DFT results

## BaPdGa6 [P4/mmm], neutral Pd-on-Ga antisite (next to 3 Ga and 2 Pd), 32-atom cell, from the pure elements
GGA-PBEsol results
formation energy: 0.10 eV